DFT results

formula, system, method, E_⊥ of the departing fragment at 122.8 fs [eV], E_⊥ of the departing fragment at 157.3 fs [eV], E_⊥ of the departing fragment at 196.3 fs [eV], E_⊥ of the departing fragment at 236.8 fs [eV], E_⊥ of the departing fragment at 282.94 fs [eV]
"rearranged form of bare monoclinic HfO2(001), then modified (added HCl: 2.8 per nm²)", "recoil ejection of HfCl from the surface, simulated at 0 K in a 1.06 nm² cell, one trajectory: HfCl (5 Hf-O bonds to the surface, Hf 2.05 Å below the highest atom) kicked as a whole along the outward normal with 17.85 eV, the departing fragment being the kicked atoms plus any ligands held on them, less any that have broken away", r²SCAN molecular dynamics, 2.90, 1.89, 1.77, 1.60, 1.09